Computed values

## clean Cu(111), reaction Ru(EtCp)2 → C14H17Ru* + H* (by C-H scission; Ru(EtCp)2 = bis(ethylcyclopentadienyl)ruthenium) at a full inhibitor layer of 3-hexyne (bound by hexyne → C6H9* + ½ H2; 2.7 per nm²), 1.48 nm² cell, gas at 10 Pa
transition-state theory on rev-vdW-DF2//r2SCAN+rVV10 results
remark: not checked against measurements; an unconfirmed saddle; assumes that the H is carried off; the inhibitors move aside, over an unknown barrier; with estimated vibrations
log₁₀ of the net reaction rate per surface site (s⁻¹) at 150 °C, side reactions ignored: -14.5
log₁₀ of the net reaction rate per surface site (s⁻¹) at 250 °C, side reactions ignored: -11.8
log₁₀ of the net reaction rate per surface site (s⁻¹) at 350 °C, side reactions ignored: -10.0

## individual Ru atom on the (111) surface of Rh
RPBE results
remark: the same calculation in r2SCAN+rVV10 missed its lab check on barriers; functionals disagree on its spin
hopping barrier along the easiest diffusion direction: 0.179 eV

## Ag on Ta(100) in pseudomorphic registry, 1 monolayer
r2SCAN+rVV10 results
electron work function: 4.39 eV
nearest-neighbor distance from the first layer to substrate Ta: 2.90 Å
Bader atomic charge averaged over the first layer: -0.47 e
unsigned Hirshfeld spin moment per atom in the outermost layer: 0.00 Bohr magnetons
top-layer εd relative to EF: -4.69 eV

## polar orthorhombic (Pca21) ZrO2, (111) film at 0% biaxial strain, single domain, axis 1 the long one and 3 along the polarization as counted from fluorite
r2SCAN+rVV10 results
remark: not checked against measurements
e33: -1.67 C/m²
e31: -1.67 C/m²
e32: -1.91 C/m²
e15: -0.26 C/m²
e24: 0.73 C/m²

## gas-phase dissociative ionization e⁻ + HfCpH3 → HfH3 + Cp⁺ + 2 e⁻
CCSD(T)//ωB97X-D3(BJ) results
remark: not checked against measurements
thermodynamic threshold (T = 0 K): 13.42 eV

## H2O impurity (one molecule, intact or as two OH) in amorphous 2:1:1 In-Ga-Zn oxide, at a site beside a void where it rests at charge 0 as two hydroxyls, with O bonded to Zn at 2.06 Å, In at 2.11 Å, and O bonded to Ga at 1.85 Å, Zn at 2.04 Å, Fermi level at the conduction band minimum, against water vapour
DD-PBE0 results
remark: a learned potential made the glass; not checked against measurements, and a related check on crystals missed; without dispersion; one site in one model
defect formation energy E^f[X^q] for q = 0: -1.20 eV

## clean W(110), reaction BH3 → BH2* + H* (dissociative adsorption), 1.13 nm² cell
RPBE//r2SCAN+rVV10 results
remark: r2SCAN+rVV10 missed its lab check on barriers
activation barrier from the adsorbed state: 0.32 eV
transition state energy with respect to the isolated reactants: -2.29 eV
reverse barrier: 0.35 eV

## the transition state in the aqueous cleavage of the Si-H bond of Si-H at a corner of a ten-atom cage cut from silicon and capped with H, as on a (111) face (a cluster model of silicon) by HF, 3 further explicit waters, etchant at 1 mol/L, direct path with no adduct; at this point: Si-F forms, Si-H breaks and 3 H transfers
B3LYP-D4/C-PCM results
distance between the central Si and the leaving H: 1.773 Å
unsigned wavenumber of the imaginary mode: 1060 cm-1
r(Si–F, forming): 1.704 Å
angle between the incoming and leaving groups at the reaction center: 81 °

## amorphous In-Ga-Zn oxide (In:Ga:Zn = 4:1:1), In atom (bonded to 4 O; to 5 O without the defect; 2.49 Å from the defect) at an O vacancy (charge +2; the missing O was bonded to 3 In and 1 Ga; nearest metals Ga at 1.6 Å, In at 2.1 Å, In at 2.5 Å, In at 2.8 Å and In at 3.3 Å)
LAK on r2SCAN geometries results
remark: such values missed their lab check, which had only other elements; a learned potential made the glass
¹¹⁵In quadrupole coupling C_Q (eQV_zz/h): 355 MHz

## stack of monoclinic HfO2(010) between W(110) electrodes with 5.6 more O per nm², interface 2
LAK results
remark: one small model of the interface; the same calculation in HSE06 failed its lab check
SBH for electrons at the metal/oxide contact: 1.65 eV

## Al7ScN8 in Cm, monoclinic, O at the N position (O_N), an ordered alloy, on the 2a site with 3 Al + 1 Sc neighbours at a mean 1.92 Å
r2SCAN with HSE06 band edges results
remark: a further charge may be stable; this method missed its lab check
highest stable defect charge state: 1 e
lowest stable net charge: 0.00 e

## amorphous HfO2 with 6.7 OH per nm², dichlorobis(cyclopentadienyl)hafnium adsorbed on a full inhibitor layer of (dimethylamino)trimethylsilane (bound by SiMe3(NMe2) + H* → SiC3H9* + C2H7N; 2.5 per nm²), 1.19 nm² cell, gas at 10 Pa
transition-state theory on optB88-vdW//r2SCAN+rVV10 results
remark: not checked against measurements; one patch of a glass that a learned potential made; with estimated vibrations
log10(θ) at adsorption-desorption equilibrium for the intact molecule, 250 °C, reactions ignored: -4.7

## the gas-phase dissociative ionization e⁻ + CF4 → CF3⁺ + F + 2 e⁻
B2GP-PLYP-D3(BJ)//ωB97X-D3(BJ) results
remark: this method's mean absolute error is over its lab check's limit
thermodynamic threshold (T = 0 K): 14.50 eV

## clean Ru(0001), (cyclopentadienyl)tris(dimethylamido)hafnium adsorbed on a full inhibitor layer of trimethylamine (bound by NMe3 → C3H8N* + ½ H2; 3.2 per nm²), 1.57 nm² cell, gas at 10 Pa
transition-state theory on optB88-vdW//r2SCAN+rVV10 results
remark: not checked against measurements; with estimated vibrations
log10(θ) at adsorption-desorption equilibrium for the intact molecule, 250 °C, reactions ignored: -6.6

## single K atom on freestanding pristine monolayer 1T-SnS2
RPBE on r2SCAN+rVV10 geometries results
remark: the same calculation in r2SCAN+rVV10 missed its lab check
binding strength at the deepest site, measured from the isolated atom (positive if bound): 2.26 eV

## C2H5 on IrAl(110) with mixed Al/Ir termination, 1.02 nm² cell
rev-vdW-DF2 results
remark: not checked against measurements
average formation energy per adsorbate at a coverage of 6.8 nm⁻², relative to gas-phase CH4 and H2: 1.25 eV
average formation energy per adsorbate at a coverage of 7.8 nm⁻², relative to gas-phase CH4 and H2: 1.42 eV
average formation energy per adsorbate at a coverage of 8.8 nm⁻², relative to gas-phase CH4 and H2: 1.73 eV